Simulation summary

At the DFT-r2SCAN level, GaSiO3 [I41/a] shows a computed minimum direct band gap of 3.74 eV.

At the DFT-HSE06 level, Ca6SnO8 [Fm-3m, #225] shows a computed minimum direct band gap of 4.94 eV, a computed E_gap with SO coupling of 4.92 eV, a density ρ of 3.75 g/cm^3 and an energy relative to competing phases of 3 meV/atom.

According to DFT-HSE06, Sr2LaTa3O11 [Immm, #71] has a computed minimum direct band gap of 4.67 eV and a computed E_gap with SO coupling of 4.51 eV.

According to DFT-HSE06, Sc2Te3 [Fddd, #70] has a computed minimum direct band gap of 0.60 eV.